Mn4Ni5PdCu2 in I4mm
functional: r2SCAN meta-GGA
volumetric mass density: 8.395 g/cm^3
average nearest-neighbor distance: 2.499 Å
lattice parameter a: 4.156 Å
length of lattice vector c: 17.11 Å
average bond length from Pd to its 14 closest atoms: 2.705 Å
average bond length from Ni to its 14 closest atoms: 2.684 Å

MgPd2Cu in I4/mmm, Au substituting for Pd (site 1 of 2), 1 in 16
functional: HSE06 hybrid DFT
near-Fermi-level density of states (DOS, window half-width ≈ 0.4 eV): 0.197 states/eV per atom

NbRu3Ni2Al4 in Amm2, (010) surface, 6.3 Å film
functional: HISS
calculated Eg: 0.0 eV

YbCu2 in P63/mmc, neutral Yb vacancy (V_Yb), 36-atom cell
functional: HSE06 hybrid DFT
remark: doubtful
near-Fermi-level density of states (DOS, window half-width ≈ 0.4 eV): 0.383 states/eV per atom